Within r2SCAN+rVV10, a lone Mo adatom on two epitaxial Nb monolayers strained to the in-plane lattice of the underlying W(110) (remark: the added element's arrangement is assumed) is found to have a minimum adatom–Nb distance at the TS of the lowest-barrier hop of 2.39 Å, an elevation above the unadsorbed surface's outermost atom at the activated state of the easiest hop of 1.79 Å, a Bader charge at the saddle point of the lowest-barrier hop of -0.38 e and an abs(ms) of the adatom from Hirshfeld partitioning, saddle point of the lowest-barrier hop of 0.63 Bohr magnetons. Within r2SCAN+rVV10, a Ru monomer on Nb(110) is found to have a minimum adatom–Nb distance at the TS of the lowest-barrier hop of 2.34 Å, an elevation above the unadsorbed surface's outermost atom at the activated state of the easiest hop of 1.74 Å, a Bader charge at the saddle point of the lowest-barrier hop of -0.88 e and an abs(ms) of the adatom from Hirshfeld partitioning, saddle point of the lowest-barrier hop of 0.00 Bohr magnetons.